Computed values

We ran transition-state theory on r2SCAN+rVV10 on the reaction Ru(EtCp)2 → C14H17Ru* + H* (by C-H scission, on the surface's metal atoms; Ru(EtCp)2 = bis(ethylcyclopentadienyl)ruthenium) at a full inhibitor layer of aniline (bound by aniline → C6H6N* + ½ H2; 4.0 per nm²), less one molecule per cell, on 0.25 ML O(hcp)/Ru(0001) in the (2×2) phase (A = 1.76 nm², P = 10 Pa) (remark: not checked against measurements; with estimated vibrations) and found that its Arrhenius activation energy Ea with the adsorbed state as initial state, T = 250 °C is 0.91 eV, its log10 A (s⁻¹), reaction from the adsorbed state, 250 °C is 14.1, its log10 of the rate constant from the adsorbed state in s⁻¹ at 250 °C is 5.3, its log10(k_rev/s⁻¹) at 250 °C is 11.0 and its base-10 logarithm of the reactive sticking coefficient, 250 °C is -5.7.

We ran transition-state theory on rev-vdW-DF2//r2SCAN+rVV10 on the reaction Ru(tmm)(CO)3 → Ru(tmm)(CO)2* + CO (Ru(tmm)(CO)3 = tricarbonyl(trimethylenemethane)ruthenium) at a full inhibitor layer of (dimethylamino)trimethylsilane (bound by SiMe3(NMe2) → SiMe3(NMe2)*; 0.9 per nm²) on a-Al2O3 with 7.2 F/nm² (A = 1.11 nm², P = 10 Pa) (remark: not checked against measurements; one patch of a glass that a learned potential made; the slab has a lower form; with estimated vibrations) and found that its Arrhenius activation energy Ea with the adsorbed state as initial state, T = 250 °C is 1.83 eV, its log10 of the rate constant from the adsorbed state in s⁻¹ at 250 °C is -3.8, its log10(k_rev/s⁻¹) at 250 °C is 12.7 and its base-10 logarithm of the reactive sticking coefficient, 250 °C is -15.4.

When the reaction [C4H9S]* + ZrCp(NMe2)3 → NMe2* + [C4H9S]Zr(C5H5)(NMe2)2 (ZrCp(NMe2)3 = (cyclopentadienyl)tris(dimethylamido)zirconium) at a full inhibitor layer of butanethiol (bound by BuSH → C4H9S* + ½ H2; 5.6 per nm²), less one molecule per cell, on clean TiN(100) (A = 1.78 nm², P = 10 Pa) is calculated with transition-state theory on r2SCAN+rVV10 (remark: not checked against measurements; from a constrained structure, not a true saddle; its electronic state is in doubt; the reference layer relaxed to a lower form; with estimated vibrations), the Arrhenius activation energy Ea with the adsorbed state as initial state, T = 250 °C is 4.48 eV, the log10 A (s⁻¹), reaction from the adsorbed state, 250 °C is 8.1 and the log10 of the rate constant from the adsorbed state in s⁻¹ at 250 °C is -35.1.

When the reaction [C6H12BO2]* + Ru(tmm)(CO)3 → [C6H12BO2]Ru(tmm)(CO)2* + CO (Ru(tmm)(CO)3 = tricarbonyl(trimethylenemethane)ruthenium) at a full inhibitor layer of pinacolborane (bound by HBpin + H* → BC6H12O2* + H2; 1.7 per nm²) on amorphous Si3N4 surface with 4.3 NH2 nm⁻² and 4.3 NH nm⁻² (A = 1.16 nm², P = 10 Pa) is calculated with transition-state theory on rev-vdW-DF2//r2SCAN+rVV10 (remark: not checked against measurements; its edge-sharing tetrahedra may be unusually reactive; one patch of a glass that a learned potential made; the slab has a lower form; with estimated vibrations), the Arrhenius activation energy Ea with the adsorbed state as initial state, T = 250 °C is 2.24 eV, the log10 of the rate constant from the adsorbed state in s⁻¹ at 250 °C is -8.2, the log10(k_rev/s⁻¹) at 250 °C is 8.4 and the base-10 logarithm of the reactive sticking coefficient, 250 °C is -22.3.

We ran transition-state theory on rev-vdW-DF2//r2SCAN+rVV10 on the reaction O-H* + Ru(EtCp)2 → O-Ru(EtCp)* + EtCpH (Ru(EtCp)2 = bis(ethylcyclopentadienyl)ruthenium) at a full inhibitor layer of (dimethylamino)trimethylsilane (bound by SiMe3(NMe2) + H* → SiC3H9* + C2H7N; 2.8 per nm²), less one molecule per cell, on hydroxylated (0001) surface of wurtzite ZnO with 5.6 bridging OH groups per nm² (A = 1.44 nm², P = 10 Pa) (remark: not checked against measurements; an unconfirmed saddle; the polar slab has an unscreened field; with estimated vibrations) and found that its Arrhenius activation energy Ea with the adsorbed state as initial state, T = 250 °C is 2.31 eV, its log10 of the rate constant from the adsorbed state in s⁻¹ at 250 °C is -9.3, its log10(k_rev/s⁻¹) at 250 °C is 9.8 and its base-10 logarithm of the reactive sticking coefficient, 250 °C is -20.5.

We ran transition-state theory on ωB97M-V//r2SCAN+rVV10 on the reaction Ru(acac)(CO)2* + H2 → RuH(CO)2* + Hacac on amorphous Ta2O5 with 4.7 OH per nm², carrying the product of O-H* + Ru(acac)2(CO)2 → O-Ru(acac)(CO)2* + Hacac (1.27 nm² cell, gas at 10 Pa) (remark: not checked against measurements; a lower path may exist; one patch of a glass that a learned potential made; the precursor's own reaction is doubtful; the reference surface relaxed to a lower form; the slab has a lower form) and found that its Arrhenius activation energy Ea with the adsorbed state as initial state, T = 250 °C is 1.66 eV, its log10 of the rate constant from the adsorbed state in s⁻¹ at 250 °C is -5.4, its log10(k_rev/s⁻¹) at 250 °C is 0.7 and its base-10 logarithm of the reactive sticking coefficient, 250 °C is -17.7.

We ran transition-state theory on r2SCAN+rVV10 on the reaction MoO2(acac)2 → C10H13MoO6* + H* (by C-H scission; MoO2(acac)2 = bis(acetylacetonato)dioxomolybdenum) at a full inhibitor layer of (dimethylamino)trimethylsilane (bound by SiMe3(NMe2) → SiC5H14N* + ½ H2; 2.0 per nm²), less one molecule per cell, on clean W(110) (A = 1.48 nm², P = 10 Pa) (remark: not checked against measurements; with estimated vibrations) and found that its Arrhenius activation energy Ea with the adsorbed state as initial state, T = 250 °C is 0.26 eV, its log10 A (s⁻¹), reaction from the adsorbed state, 250 °C is 13.1, its log10 of the rate constant from the adsorbed state in s⁻¹ at 250 °C is 10.6, its log10(k_rev/s⁻¹) at 250 °C is 4.3 and its base-10 logarithm of the reactive sticking coefficient, 250 °C is 0.0.

We ran transition-state theory on r2SCAN+rVV10 on the reaction Hf(NMe2)4 → HfC8H24N4(H)* (in which the surface's O-H bond parts, with what it took from the surface in brackets; Hf(NMe2)4 = tetrakis(dimethylamido)hafnium) at a full inhibitor layer of benzoic acid (bound by PhCOOH + OH* → C7H5O2* + H2O; 5.0 per nm²) on amorphous HfO2 with 6.7 OH per nm² (1.19 nm² cell, gas at 10 Pa) (remark: not checked against measurements; a surface atom is drawn up, over an unknown barrier; from a constrained structure, not a true saddle; one patch of a glass that a learned potential made; with estimated vibrations) and found that its Arrhenius activation energy Ea with the adsorbed state as initial state, T = 250 °C is 3.95 eV, its log10 A (s⁻¹), reaction from the adsorbed state, 250 °C is 9.9, its log10 of the rate constant from the adsorbed state in s⁻¹ at 250 °C is -28.2 and its base-10 logarithm of the reactive sticking coefficient, 250 °C is -41.3.

When the reaction O-H* + SiH2I2 → O-SiH2I* + HI at a full inhibitor layer of (dimethylamino)trimethylsilane (bound by SiMe3(NMe2) + H* → SiC3H9* + C2H7N; 2.8 per nm²) on amorphous SiO2 surface with an OH density of 4.1 nm⁻² (A = 1.45 nm², P = 10 Pa) is calculated with transition-state theory on ωB97M-V//r2SCAN+rVV10 (remark: not checked against measurements; one patch of a glass that a learned potential made; the slab has a lower form; with estimated vibrations), the Arrhenius activation energy Ea with the adsorbed state as initial state, T = 400 °C is 1.41 eV, the log10 of the rate constant from the adsorbed state in s⁻¹ at 400 °C is 1.5, the log10(k_rev/s⁻¹) at 400 °C is -0.1 and the base-10 logarithm of the reactive sticking coefficient, 400 °C is -12.7.

We ran transition-state theory on r2SCAN+rVV10 on the reaction Hf(OiPr)4 → C12H27HfO4* + H* (by C-H scission, on the surface's metal atoms; Hf(OiPr)4 = tetraisopropoxohafnium) on bare TaN(100), cubic phase, distorted (A = 1.54 nm², P = 10 Pa) (remark: this method missed its lab check on sticking probabilities; a structure isn't fully relaxed; the ideal slab's distortion is peculiar to this cell) and found that its Arrhenius activation energy Ea with the adsorbed state as initial state, T = 250 °C is 1.17 eV, its log10 A (s⁻¹), reaction from the adsorbed state, 250 °C is 12.5, its log10 of the rate constant from the adsorbed state in s⁻¹ at 250 °C is 1.3, its log10(k_rev/s⁻¹) at 250 °C is -4.3 and its base-10 logarithm of the reactive sticking coefficient, 250 °C is 0.0.

When the reaction [C6H6N]* + MoO2Cl2 → Cl* + [C6H6N]MoO2Cl at a full inhibitor layer of aniline (bound by aniline → C6H6N* + ½ H2; 3.7 per nm²) on clean Cu(110) (A = 1.08 nm², P = 10 Pa) is calculated with transition-state theory on optB88-vdW//r2SCAN+rVV10 (remark: not checked against measurements; from a constrained structure, not a true saddle; the top may be a constrained point on the way into the layer; with estimated vibrations), the Arrhenius activation energy Ea with the adsorbed state as initial state, T = 400 °C is 0.70 eV, the log10 of the rate constant from the adsorbed state in s⁻¹ at 400 °C is 7.0 and the base-10 logarithm of the reactive sticking coefficient, 400 °C is -4.7.

When the reaction RuEt(CO)2* + H2 → RuH(CO)2* + C2H6 on hydroxylated monoclinic ZrO2(-111), with 4.5 bridging OH per nm², carrying the product of O-H* + RuCpEt(CO)2 → O-RuEt(CO)2* + CpH (A = 1.33 nm², P = 10 Pa) is calculated with transition-state theory on ωB97M-V//r2SCAN+rVV10 (remark: not checked against measurements; a higher saddle may lie on the way; the reference surface relaxed to a lower form), the Arrhenius activation energy Ea with the adsorbed state as initial state, T = 250 °C is 0.53 eV, the log10 of the rate constant from the adsorbed state in s⁻¹ at 250 °C is 4.5, the log10(k_rev/s⁻¹) at 250 °C is -1.2 and the base-10 logarithm of the reactive sticking coefficient, 250 °C is -8.0.

When the reaction Ru(EtCp)* + H2 → RuH(EtCp)* + H* (with that H on an atom that held the fragment) on amorphous MoO3 with 4.1 OH per nm² (a model of molybdenum's native oxide), carrying the product of O-H* + Ru(EtCp)(dmpd) → O-Ru(EtCp)* + Hdmpd (A = 1.46 nm², P = 10 Pa) is calculated with transition-state theory on rev-vdW-DF2//r2SCAN+rVV10 (remark: not checked against measurements; from a constrained structure, not a true saddle; one patch of a glass that a learned potential made; the precursor's own reaction is doubtful; with estimated vibrations), the Arrhenius activation energy Ea with the adsorbed state as initial state, T = 250 °C is 0.67 eV, the log10 of the rate constant from the adsorbed state in s⁻¹ at 250 °C is 4.4, the log10(k_rev/s⁻¹) at 250 °C is 7.0 and the log10(r_fwd / s⁻¹) per site at 250 °C, reverse reaction neglected is -2.8.

When the reaction Ru(tmm)(CO)3 → Ru(tmm)(CO)2* + CO (Ru(tmm)(CO)3 = tricarbonyl(trimethylenemethane)ruthenium) at a full inhibitor layer of 3-hexyne (bound by hexyne + H* → C6H11*; 2.7 per nm²), less one molecule per cell, on model native oxide of W: a-WO3, 4.1 OH nm⁻² (A = 1.46 nm², P = 10 Pa) is calculated with transition-state theory on rev-vdW-DF2//r2SCAN+rVV10 (remark: not checked against measurements; from a constrained structure, not a true saddle; one patch of a glass that a learned potential made; with estimated vibrations), the Arrhenius activation energy Ea with the adsorbed state as initial state, T = 250 °C is 2.06 eV, the log10 of the rate constant from the adsorbed state in s⁻¹ at 250 °C is -6.8, the log10(k_rev/s⁻¹) at 250 °C is 7.7 and the base-10 logarithm of the reactive sticking coefficient, 250 °C is -19.8.

When the reaction Ru(tmm)(CO)3 → RuC7H6O3* (in which the surface's O-H bond parts; Ru(tmm)(CO)3 = tricarbonyl(trimethylenemethane)ruthenium) at a full inhibitor layer of butanethiol (bound by BuSH + OH* → C4H9S* + H2O; 5.8 per nm²) on hydroxylated hexagonal La2O3(0001), with 10.0 OH per nm² (1.20 nm² cell, gas at 10 Pa) is calculated with transition-state theory on ωB97M-V//r2SCAN+rVV10 (remark: not checked against measurements; from a constrained structure, not a true saddle; the slab has a lower form; the surface has many forms, and lower ones may exist; with estimated vibrations), the Arrhenius activation energy Ea with the adsorbed state as initial state, T = 250 °C is 5.71 eV, the log10 of the rate constant from the adsorbed state in s⁻¹ at 250 °C is -42.7 and the base-10 logarithm of the reactive sticking coefficient, 250 °C is -57.3.

When the reaction CoCp(CO)2 → Co(C5H5)(CO)* + CO* (CoCp(CO)2 = dicarbonyl(cyclopentadienyl)cobalt) at a full inhibitor layer of (dimethylamino)trimethylsilane (bound by SiMe3(NMe2) → SiC5H14N* + ½ H2; 2.0 per nm²) on clean Co(0001) (A = 1.47 nm², P = 10 Pa) is calculated with transition-state theory on optB88-vdW//r2SCAN+rVV10 (remark: not checked against measurements; from a constrained structure, not a true saddle; with estimated vibrations), the Arrhenius activation energy Ea with the adsorbed state as initial state, T = 250 °C is 0.32 eV, the log10 of the rate constant from the adsorbed state in s⁻¹ at 250 °C is 10.0, the log10(k_rev/s⁻¹) at 250 °C is 7.8 and the log10(r_fwd / s⁻¹) per site at 250 °C, reverse reaction neglected is 4.2.